Simulation summary

1. ordered K0.75Na0.25F [Pm-3m]: GGA-PBEsol (remark: doubtful: the cell and its end members may not have kept one structure) energy of mixing from NaF and KF in the Fm-3m structure 44.21 meV/atom